{"compound": "amorphous InGaZnO4 quenched at 3 K/ps", "system": "Ga atom (bonded to 4 O; 3.49 Å from the defect) at interstitial H (charge -1; as a hydroxyl; nearest metals In at 2.5 Å, Zn at 2.6 Å, In at 2.6 Å, Ga at 2.8 Å and Zn at 2.8 Å)", "method": "DFT (r2SCAN)", "remark": "such values missed their lab check; a learned potential made the glass; it may ionize in a larger cell; metals trap two of the electrons, and in HSE06 such forms are almost never as stable as charge +1", "⁷¹Ga quadrupole coupling C_Q (eQV_zz/h) [MHz]": 14.9, "quadrupole asymmetry parameter η": 0.53}
{"compound": "amorphous mixed oxide of indium, gallium and zinc in the atomic proportions 2:3:1", "system": "Ga atom (neighbours O at 1.79, 1.82, 1.88 and 1.96 Å; nearest metal In at 2.93 Å; 3.06 Å from the defect) at an O vacancy (charge +2; the missing O was bonded to 1 In, 1 Ga and 1 Zn; nearest metals In at 2.8 Å, Zn at 2.9 Å, Ga at 3.1 Å, In at 3.3 Å and Ga at 3.5 Å)", "method": "HSE06 on r2SCAN geometries", "remark": "such values missed their lab check; a learned potential made the glass; includes a lasting rearrangement of the glass", "⁷¹Ga quadrupole coupling C_Q (eQV_zz/h) [MHz]": 29.9, "quadrupole asymmetry parameter η": 0.88}
{"compound": "amorphous In-Ga-Zn oxide (In:Ga:Zn = 5:1:6)", "system": "Ga atom (bonded to 4 O; 2.88 Å from the defect) at an O vacancy holding one H (charge +1; as H on metal; the missing O was bonded to 1 In, 1 Ga and 2 Zn; nearest metals Zn at 1.9 Å, In at 2.0 Å, Ga at 2.9 Å, Zn at 3.5 Å and Zn at 3.6 Å)", "method": "LAK on r2SCAN geometries", "remark": "such values missed their lab check; a learned potential made the glass; includes a lasting rearrangement of the glass", "⁷¹Ga quadrupole coupling C_Q (eQV_zz/h) [MHz]": 22.5}
{"compound": "amorphous In-Ga oxide (In:Ga = 3:1)", "system": "Ga atom (bonded to 6 O; to 5 O without the defect; 3.95 Å from the defect) at an O vacancy holding one H (charge -1; as H on metal; the missing O was bonded to 3 In and 1 Ga; nearest metals Ga at 1.3 Å, In at 1.7 Å, In at 2.6 Å, In at 2.6 Å and In at 3.7 Å)", "method": "LAK on r2SCAN geometries", "remark": "such values missed their lab check; a learned potential made the glass; metals trap two of the electrons, and in HSE06 such forms are almost never as stable as charge +1", "⁷¹Ga quadrupole coupling C_Q (eQV_zz/h) [MHz]": -4.6}
{"compound": "a-Ga-Zn-O (cation ratio Ga:Zn = 5:1)", "system": "Ga atom (bonded to 4 O; 3.32 Å from the defect) at interstitial H (charge +1; as a hydroxyl; nearest metals Ga at 2.4 Å, Zn at 2.4 Å, Ga at 2.6 Å, Ga at 3.1 Å and Ga at 3.2 Å)", "method": "DFT (r2SCAN)", "remark": "such values missed their lab check; a learned potential made the glass", "⁷¹Ga quadrupole coupling C_Q (eQV_zz/h) [MHz]": -17.6, "quadrupole asymmetry parameter η": 0.10}
{"compound": "am-Ga2O3", "system": "Ga atom (bonded to 4 O; 3.26 Å from the defect) at interstitial H (charge +1; as a hydroxyl; nearest metals Ga at 2.4 Å, Ga at 2.5 Å, Ga at 2.8 Å, Ga at 3.3 Å and Ga at 3.3 Å)", "method": "LAK on r2SCAN geometries", "remark": "such values missed their lab check; a learned potential made the glass; includes a lasting rearrangement of the glass", "⁷¹Ga quadrupole coupling C_Q (eQV_zz/h) [MHz]": -19.6}
{"compound": "a-Ga-Zn-O (cation ratio Ga:Zn = 1:1)", "system": "Ga atom (bonded to 4 O; 3.77 Å from the defect) at an O vacancy (charge +2; the missing O was bonded to 1 Ga and 3 Zn; nearest metals Zn at 2.0 Å, Zn at 2.3 Å, Zn at 2.5 Å, Ga at 3.2 Å and Ga at 3.2 Å)", "method": "DFT (r2SCAN)", "remark": "such values missed their lab check; a learned potential made the glass; includes a lasting rearrangement of the glass", "⁷¹Ga quadrupole coupling C_Q (eQV_zz/h) [MHz]": -25.3, "quadrupole asymmetry parameter η": 0.54}
{"compound": "amorphous mixed oxide of indium, gallium and zinc in the atomic proportions 1:3:2", "system": "Ga atom (with a share of the trapped electrons; neighbours O at 1.90, 1.92 and 1.93 Å; nearest metal Ga at 2.57 Å; 1.55 Å from the defect) at an O vacancy (charge 0; the missing O was bonded to 2 Ga and 1 Zn; nearest metals Ga at 1.5 Å, Ga at 1.8 Å, Zn at 2.7 Å, Ga at 3.4 Å and Zn at 3.5 Å)", "method": "DFT (r2SCAN)", "remark": "such values missed their lab check; a learned potential made the glass", "⁷¹Ga quadrupole coupling C_Q (eQV_zz/h) [MHz]": -15.1, "quadrupole asymmetry parameter η": 0.48}
{"compound": "amorphous Ga-Zn oxide (Ga:Zn = 2:1)", "system": "Ga atom (bonded to 4 O at 1.82 to 1.87 Å), defect-free, quenched sample 2", "method": "HSE06 on r2SCAN geometries", "remark": "such values missed their lab check; a learned potential made the glass", "⁷¹Ga quadrupole coupling C_Q (eQV_zz/h) [MHz]": -17.3}
{"compound": "amorphous mixed oxide of indium, gallium and zinc in the atomic proportions 4:1:1", "system": "Ga atom (bonded to 5 O at 1.85 to 2.05 Å), defect-free, quenched sample 4", "method": "LAK on r2SCAN geometries", "remark": "such values missed their lab check; a learned potential made the glass; the sign means little, as η is near 1", "⁷¹Ga quadrupole coupling C_Q (eQV_zz/h) [MHz]": 14.2}
{"compound": "amorphous mixed oxide of indium, gallium and zinc in the atomic proportions 2:1:1", "system": "Ga atom (bonded to 4 O; 3.82 Å from the defect) at interstitial H (charge +1; as a hydroxyl; nearest metals Ga at 2.4 Å, In at 2.7 Å, In at 2.8 Å, Ga at 2.9 Å and Zn at 3.0 Å)", "method": "LAK on r2SCAN geometries", "remark": "such values missed their lab check; a learned potential made the glass", "⁷¹Ga quadrupole coupling C_Q (eQV_zz/h) [MHz]": 8.2}
{"compound": "a-Ga-Zn-O (cation ratio Ga:Zn = 1:2)", "system": "Ga atom (bonded to 4 O; 3.89 Å from the defect) at an O vacancy holding two H (charge +2; as one H on metal and a hydroxyl; the missing O was bonded to 1 Ga and 3 Zn; nearest metals Ga at 1.9 Å, Zn at 1.9 Å, Zn at 2.1 Å, Zn at 2.8 Å and Zn at 3.3 Å)", "method": "HSE06 on r2SCAN geometries", "remark": "such values missed their lab check; a learned potential made the glass; the sign means little, as η is near 1", "⁷¹Ga quadrupole coupling C_Q (eQV_zz/h) [MHz]": -17.0}
{"compound": "a-In-Ga-O (cation ratio In:Ga = 1:1)", "system": "Ga atom (bonded to 4 O at 1.83 to 1.90 Å) (the lower in coupling of 2 such), defect-free, quenched sample 3", "method": "HSE06 on r2SCAN geometries", "remark": "such values missed their lab check; a learned potential made the glass; the sign means little, as η is near 1", "⁷¹Ga quadrupole coupling C_Q (eQV_zz/h) [MHz]": -15.1}
{"compound": "amorphous In-Ga-Zn oxide (In:Ga:Zn = 1:2:1)", "system": "Ga atom (bonded to 5 O; to 4 O without the defect; 3.29 Å from the defect) at interstitial H (charge -1; as a hydroxyl; nearest metals In at 2.6 Å, Ga at 2.6 Å, In at 2.6 Å, Ga at 2.9 Å and Ga at 3.3 Å)", "method": "DFT (r2SCAN)", "remark": "such values missed their lab check; a learned potential made the glass; metals trap two of the electrons, and in HSE06 such forms are almost never as stable as charge +1; includes a lasting rearrangement of the glass", "⁷¹Ga quadrupole coupling C_Q (eQV_zz/h) [MHz]": -13.8, "quadrupole asymmetry parameter η": 0.50}
{"compound": "a-In-Ga-O (cation ratio In:Ga = 1:2)", "system": "Ga atom (bonded to 4 O and 1 H; to 5 O without the defect; 2.08 Å from the defect) at an O vacancy holding one H (charge +1; as H on metal; the missing O was bonded to 1 In and 3 Ga; nearest metals Ga at 2.1 Å, Ga at 2.1 Å, In at 2.2 Å, Ga at 2.4 Å and Ga at 3.2 Å)", "method": "HSE06 on r2SCAN geometries", "remark": "such values missed their lab check; a learned potential made the glass", "⁷¹Ga quadrupole coupling C_Q (eQV_zz/h) [MHz]": -17.0}
{"compound": "amorphous mixed oxide of indium, gallium and zinc in the atomic proportions 2:1:2", "system": "Ga atom (bonded to 4 O; 2.83 Å from the defect) at an O vacancy (charge +2; the missing O was bonded to 2 Ga and 1 Zn; nearest metals Zn at 2.1 Å, Ga at 2.3 Å, Ga at 2.8 Å, Zn at 3.1 Å and In at 3.1 Å)", "method": "HSE06 on r2SCAN geometries", "remark": "such values missed their lab check; a learned potential made the glass", "⁷¹Ga quadrupole coupling C_Q (eQV_zz/h) [MHz]": 29.4}
{"compound": "a-Ga-Zn-O (cation ratio Ga:Zn = 1:5)", "system": "Ga atom (bonded to 4 O; to 5 O without the defect; 2.33 Å from the defect) at an O vacancy (charge 0; the missing O was bonded to 1 Ga and 3 Zn; nearest metals Zn at 1.3 Å, Zn at 1.6 Å, Zn at 1.8 Å, Ga at 2.3 Å and Zn at 3.3 Å)", "method": "DFT (r2SCAN)", "remark": "such values missed their lab check; a learned potential made the glass; the sign means little, as η is near 1", "⁷¹Ga quadrupole coupling C_Q (eQV_zz/h) [MHz]": 11.1, "quadrupole asymmetry parameter η": 0.95}
{"compound": "amorphous mixed oxide of indium, gallium and zinc in the atomic proportions 1:4:1", "system": "Ga atom (bonded to 5 O; to 6 O without the defect; 2.52 Å from the defect) at interstitial H (charge +1; as a hydroxyl; nearest metals Ga at 2.5 Å, Ga at 2.5 Å, Ga at 2.7 Å, Ga at 2.7 Å and Ga at 2.8 Å)", "method": "DFT (r2SCAN)", "remark": "such values missed their lab check; a learned potential made the glass", "⁷¹Ga quadrupole coupling C_Q (eQV_zz/h) [MHz]": 16.7, "quadrupole asymmetry parameter η": 0.25}
{"compound": "amorphous mixed oxide of indium, gallium and zinc in the atomic proportions 5:1:3", "system": "Ga atom (bonded to 5 O at 1.84 to 2.06 Å), defect-free, quenched sample 3", "method": "LAK on r2SCAN geometries", "remark": "such values missed their lab check; a learned potential made the glass", "⁷¹Ga quadrupole coupling C_Q (eQV_zz/h) [MHz]": -14.6}
{"compound": "amorphous mixed oxide of indium, gallium and zinc in the atomic proportions 4:2:3", "system": "Ga atom (bonded to 4 O at 1.81 to 1.86 Å), defect-free, quenched sample 2", "method": "r2SCAN with semicore states", "remark": "such values missed their lab check; a learned potential made the glass", "⁷¹Ga quadrupole coupling C_Q (eQV_zz/h) [MHz]": -15.1}
{"compound": "amorphous mixed oxide of indium, gallium and zinc in the atomic proportions 1:1:2", "system": "Ga atom (bonded to 4 O at 1.79 to 1.94 Å), defect-free, quenched sample 6", "method": "HSE06 on r2SCAN geometries", "remark": "such values missed their lab check; a learned potential made the glass; the sign means little, as η is near 1", "⁷¹Ga quadrupole coupling C_Q (eQV_zz/h) [MHz]": -14.6}
{"compound": "amorphous mixed oxide of indium, gallium and zinc in the atomic proportions 3:1:2", "system": "Ga atom (bonded to 5 O; to 4 O without the defect; 3.86 Å from the defect) at interstitial H (charge -1; as H on metal; nearest metals Zn at 1.7 Å, Zn at 1.7 Å, In at 3.0 Å, In at 3.2 Å and Ga at 3.3 Å)", "method": "DFT (r2SCAN)", "remark": "such values missed their lab check; a learned potential made the glass; the structure isn't a minimum in HSE06; usually not the lowest form at this charge; includes a lasting rearrangement of the glass", "⁷¹Ga quadrupole coupling C_Q (eQV_zz/h) [MHz]": -36.3, "quadrupole asymmetry parameter η": 0.19}
{"compound": "amorphous mixed oxide of indium, gallium and zinc in the atomic proportions 1:3:6", "system": "Ga atom (bonded to 5 O at 1.88 to 2.10 Å), defect-free, quenched sample 2", "method": "DFT (r2SCAN)", "remark": "such values missed their lab check; a learned potential made the glass; the sign means little, as η is near 1", "⁷¹Ga quadrupole coupling C_Q (eQV_zz/h) [MHz]": -19.3, "quadrupole asymmetry parameter η": 0.91}